{"compound": "As-site-doped InAs (F-43m) with 5.6×10²⁰ Se atoms per cm³ (3.12% of that sublattice)", "system": "non-SOC calculation, ordered array of charge-neutral dopants, undoped r2SCAN+rVV10 cell parameters", "method": "r2SCAN", "remark": "not checked against measurements", "dopant scattering potential for electrons (rms matrix element times cell volume, between states 0.90 Å⁻¹ apart and 1.27 eV from the band edge) [eV Å³]": 47}
{"compound": "beta-Ga₂O₃ (C2/m) containing 1.6×10²¹ hydrogen atoms per cubic centimeter in place of 2.78% of its oxygen atoms", "system": "ordered array of neutral impurities, 3 nearest-neighbor Ga of which 1 tetrahedral, pure host's r2SCAN lattice, local symmetry Cs, spin-orbit coupling neglected", "method": "LAK on r2SCAN geometries", "remark": "not checked against measurements; another form is close in energy, and other methods may prefer it", "dopant scattering potential for electrons (rms matrix element times cell volume, between states 0.67 Å⁻¹ apart and 1.21 eV from the band edge) [eV Å³]": 160}
{"compound": "3C-SiC (space group F-43m) with 1.56% of the Si atoms replaced by N (7.6×10²⁰ cm⁻³)", "system": "regular array of uncharged dopant atoms, r2SCAN-optimized cell of the undoped host, site point group 3m, spin-orbit effects omitted", "method": "r2SCAN", "remark": "not checked against measurements", "dopant scattering potential for electrons (rms matrix element times cell volume, between states 1.44 Å⁻¹ apart and 0.00 eV from the band edge) [eV Å³]": 23}
{"compound": "ZnO in the P63mc structure containing 8.8×10²⁰ germanium impurities per cubic centimeter on 2.08% of the zinc lattice positions", "system": "neutral dopants arranged periodically, fixed undoped r2SCAN cell, without spin-orbit interaction", "method": "LAK on r2SCAN geometries", "remark": "not checked against measurements", "dopant scattering potential for electrons (rms matrix element times cell volume, between states 0.60 Å⁻¹ apart and 1.05 eV from the band edge) [eV Å³]": 110}
{"compound": "ZnO (hexagonal, P63mc) with 2.78% Br occupancy on the O site (1.2×10²¹ cm⁻³)", "system": "neutral dopants arranged periodically, fixed undoped r2SCAN cell, without spin-orbit interaction", "method": "LAK on r2SCAN geometries", "remark": "not checked against measurements", "dopant scattering potential for electrons (rms matrix element times cell volume, between states 0.60 Å⁻¹ apart and 1.05 eV from the band edge) [eV Å³]": 56}
{"compound": "c-Ge (Fd-3m) containing 1.4×10²¹ C atoms per cm³ on lattice sites (3.12 at.%)", "system": "non-SOC calculation, ordered array of neutral impurities, host at its undoped r2SCAN lattice constants, conduction band edge defined at L", "method": "TASK on r2SCAN geometries", "remark": "not checked against measurements", "dopant scattering potential for electrons (rms matrix element times cell volume, between states 1.11 Å⁻¹ apart and 0.03 eV from the band edge) [eV Å³]": 78}
{"compound": "silicon-doped SnO₂ (P42/mnm) with [Si_Sn] = 8.6×10²⁰ cm⁻³ (3.12% of that sublattice)", "system": "neutral dopants arranged periodically, fixed undoped r2SCAN cell, without spin-orbit interaction", "method": "TASK on r2SCAN geometries", "remark": "not checked against measurements", "dopant scattering potential for electrons (rms matrix element times cell volume, between states 0.66 Å⁻¹ apart and 1.28 eV from the band edge) [eV Å³]": 31}
{"compound": "chlorine-doped 2H-WS₂ (P63/mmc) at a doping level of 5.7×10²⁰ atoms/cm³ (1.56% S-site substitution)", "system": "bulk layered compound, periodic impurities in the neutral charge state, lattice vectors from r2SCAN+rVV10 before doping, SOC off", "method": "r2SCAN on r2SCAN+rVV10 geometries", "remark": "not checked against measurements", "dopant scattering potential for electrons (rms matrix element times cell volume, between states 1.14 Å⁻¹ apart and 0.01 eV from the band edge) [eV Å³]": 51}
{"compound": "In-site-doped InAs (F-43m) with 5.6×10²⁰ B atoms per cm³ (3.12% of that sublattice)", "system": "non-SOC calculation, ordered array of charge-neutral dopants, undoped r2SCAN+rVV10 cell parameters", "method": "r2SCAN", "remark": "not checked against measurements", "dopant scattering potential for electrons (rms matrix element times cell volume, between states 0.90 Å⁻¹ apart and 1.27 eV from the band edge) [eV Å³]": 230}
{"compound": "Si₃Ge:Sb (P-4m2, 12.5% of Ge sites, [Sb] = 1.5×10²¹ cm⁻³)", "system": "atomically ordered alloy, neutral dopants on a regular lattice, r2SCAN cell of the dopant-free crystal, SOC off", "method": "HSE06 on r2SCAN geometries", "remark": "not checked against measurements", "dopant scattering potential for electrons (rms matrix element times cell volume, between states 1.14 Å⁻¹ apart and 0.20 eV from the band edge) [eV Å³]": 61}
{"compound": "GaAs (F-43m) with Bi on 3.12% of the As sites (6.9×10²⁰ cm⁻³)", "system": "periodic array of neutral dopants, at the undoped r2SCAN lattice, no spin-orbit coupling", "method": "TASK on r2SCAN geometries", "remark": "not checked against measurements", "dopant scattering potential for electrons (rms matrix element times cell volume, between states 0.96 Å⁻¹ apart and 0.42 eV from the band edge) [eV Å³]": 55}
{"compound": "tetragonal SnO₂ (P42/mnm) with 2.08% of the O atoms replaced by S (1.1×10²¹ cm⁻³)", "system": "periodic array of neutral dopants, at the undoped r2SCAN lattice, site symmetry m, no spin-orbit coupling", "method": "TASK on r2SCAN geometries", "remark": "not checked against measurements; another form is close in energy, and other methods may prefer it", "dopant scattering potential for electrons (rms matrix element times cell volume, between states 0.65 Å⁻¹ apart and 1.50 eV from the band edge) [eV Å³]": 23}
{"compound": "zinc-blende SiC (3C, F-43m) with 3.7% P substitution on the C sublattice (1.8×10²¹ dopants/cm³)", "system": "neutral dopants arranged periodically, fixed undoped r2SCAN cell, without spin-orbit interaction", "method": "HSE06 on r2SCAN geometries", "remark": "not checked against measurements", "dopant scattering potential for electrons (rms matrix element times cell volume, between states 0.96 Å⁻¹ apart and 0.89 eV from the band edge) [eV Å³]": 46}
{"compound": "3C-SiC (F-43m) with Te on 3.12% of the C sites (1.5×10²¹ cm⁻³)", "system": "periodic array of neutral dopants, at the undoped r2SCAN lattice, no spin-orbit coupling", "method": "r2SCAN", "remark": "not checked against measurements", "dopant scattering potential for electrons (rms matrix element times cell volume, between states 1.44 Å⁻¹ apart and 0.00 eV from the band edge) [eV Å³]": 180}
{"compound": "GaAs (F-43m) with N on 6.25% of the As sites (1.4×10²¹ cm⁻³)", "system": "periodic array of neutral dopants, at the undoped r2SCAN lattice, no spin-orbit coupling", "method": "HSE06 on r2SCAN geometries", "remark": "not checked against measurements", "dopant scattering potential for electrons (rms matrix element times cell volume, between states 1.11 Å⁻¹ apart and 0.41 eV from the band edge) [eV Å³]": 110}
{"compound": "InGaZnO4 (R3m) with Ti on 25% of the Zn sites (3.1×10²¹ cm⁻³)", "system": "crystal with Ga and Zn in separate layers, periodic array of neutral dopants, at the undoped r2SCAN lattice, no spin-orbit coupling", "method": "r2SCAN", "remark": "not checked against measurements; dopant states pin the Fermi level, so the carrier count is an estimate", "dopant scattering potential for electrons (rms matrix element times cell volume, between states 1.12 Å⁻¹ apart and 2.69 eV from the band edge) [eV Å³]": 8}